Computed values

When tetragonal GaBN2 (space group P-4m2) is calculated with HSE06 hybrid DFT, the average electron effective mass is 0.44 m0.
We ran DFT (PBEsol) on monoclinic Ca2Si3O8 (space group C2/m) and found that its average electron effective mass is 0.48 m0.